Calculated properties

With vdW-DF-cx, we obtain for CNNbTa (P-6) a density of states within about 0.4 eV of the Fermi level of 0.411 states/eV per atom.
With rev-vdW-DF2, we obtain for rhenium ditelluride (ReTe2) (Pa-3) (remark: doubtful) a density of states within about 0.4 eV of the Fermi level of 1.024 states/eV per atom and an energy relative to the R3m structure of 35.93 meV/atom.
With revPBE, we obtain for CHf3N2 (P6322) a density of states within about 0.4 eV of the Fermi level of 0.272 states/eV per atom.
Calculations on GeMoS4 (Imma) (on the lattice of SnMoS4) with DFT-PBEsol yield a density of states within about 0.4 eV of the Fermi level of 0.445 states/eV per atom.
Calculations on Fe7PtMnNi5 (P4mm) with DFT-r2SCAN yield a density of states within about 0.4 eV of the Fermi level of 0.601 states/eV per atom, a spin polarisation near the Fermi level of -38.07 % and a largest spin moment on one atom of 3.098 μB.
With r2SCAN+D3(BJ), we obtain for Pt5SSe6Te3 (P3m1) a density of states within about 0.4 eV of the Fermi level of 0.316 states/eV per atom.
With rev-vdW-DF2, we obtain for C11Pb (P-6m2) a density of states within about 0.4 eV of the Fermi level of 0.101 states/eV per atom.
With DFT-PBE, we obtain for CoMn (P4/mmm) (on the lattice of MnPd) a density of states within about 0.4 eV of the Fermi level of 1.526 states/eV per atom, a spin polarisation near the Fermi level of -57.24 % and a largest spin moment on one atom of 3.454 μB.
With DFT-PBE, we obtain for ZrPt3Se8 (P2/m) a density of states within about 0.4 eV of the Fermi level of 0.259 states/eV per atom.
Calculations on Bi6GaIn5 (P-4m2) with DFT (LDA) (remark: doubtful) yield a density of states within about 0.4 eV of the Fermi level of 0.244 states/eV per atom.
With PW91, we obtain for TaNb7N8 (Pmm2) (+1.5% uniaxial strain along [010]) a density of states within about 0.4 eV of the Fermi level of 0.197 states/eV per atom.
With DFT-r2SCAN, we obtain for Si2CGe (P3m1) (-1.5% uniaxial strain along [0001]) a density of states within about 0.4 eV of the Fermi level of 0.122 states/eV per atom, an energy relative to the unstrained cell of 3.052 meV/atom and a uniaxial stress, positive in tension of -4.423 GPa.
Calculations on Cd3Ge3STe5 (Pmmm) with DFT-PBE (remark: doubtful) yield a density of states within about 0.4 eV of the Fermi level of 0.143 states/eV per atom.
Calculations on Al3In3N5P (P3m1) (+0.8% biaxial strain in the (0001) plane) with DFT-r2SCAN yield a density of states within about 0.4 eV of the Fermi level of 0.081 states/eV per atom and a mean in-plane stress, positive in tension of 1.766 GPa.
Calculations on Mo3S4Se4V (P3m1) with DFT (LDA) yield a density of states within about 0.4 eV of the Fermi level of 0.208 states/eV per atom, a spin polarisation near the Fermi level of -4.52 % and a largest spin moment on one atom of 0.259 μB.
With DFT-r2SCAN, we obtain for Hf3Ti4N7 (R-3m) (+1.6% biaxial strain in the (0001) plane) a density of states within about 0.4 eV of the Fermi level of 0.377 states/eV per atom, an energy relative to the unstrained cell of 8.022 meV/atom and a mean in-plane stress, positive in tension of 7.877 GPa.
Calculations on CrO8V3 (Immm) with DFT-PBE yield a density of states within about 0.4 eV of the Fermi level of 0.443 states/eV per atom, a spin polarisation near the Fermi level of 80.89 % and a largest spin moment on one atom of 2.487 μB.
Calculations on cubic perovskite MoO3Pb (Pm-3m) with DFT-PBEsol yield a density of states within about 0.4 eV of the Fermi level of 0.431 states/eV per atom, a shear modulus (Hill average) of 55.89 GPa, a Young's modulus (Hill average) of 153.9 GPa, an elastic constant C11 of 353.4 GPa, an elastic constant C12 of 135.1 GPa and an elastic constant C44 of 34.45 GPa.
With DFT-PBE, we obtain for Co5FePt6 (Cmmm) (+3% biaxial strain in the (001) plane, other dimensions held) a density of states within about 0.4 eV of the Fermi level of 1.169 states/eV per atom, a spin polarisation near the Fermi level of -62.94 %, a largest spin moment on one atom of 3.066 μB and a mean in-plane stress, positive in tension of 12.83 GPa.
Calculations on Nb3Se4 (P63/m) (on the lattice of Nb3Te4) with DFT-PBEsol yield a density of states within about 0.4 eV of the Fermi level of 0.582 states/eV per atom, a shear modulus (Hill average) of 23.46 GPa, a Young's modulus (Hill average) of 53.54 GPa, an elastic constant C11 of 36.92 GPa, an elastic constant C12 of 4.91 GPa and an elastic constant C13 of 21.80 GPa.
Calculations on Al9Nb2TaTi4 (Pmmm) (+2% biaxial strain in the (010) plane) with DFT-PBEsol yield a density of states within about 0.4 eV of the Fermi level of 0.617 states/eV per atom.
Calculations on WSnSe4 (Pmn21) (at 2 GPa) with DFT-PBEsol yield a density of states within about 0.4 eV of the Fermi level of 0.417 states/eV per atom.
With rev-vdW-DF2, we obtain for HfPd4Se5Te5 (P3m1) a density of states within about 0.4 eV of the Fermi level of 0.438 states/eV per atom.
With r2SCAN+D3(BJ), we obtain for O7RuSr3Zr (I4mm) (at 4 GPa) a density of states within about 0.4 eV of the Fermi level of 0.168 states/eV per atom, a spin polarisation near the Fermi level of -85.58 % and a largest spin moment on one atom of 1.134 μB.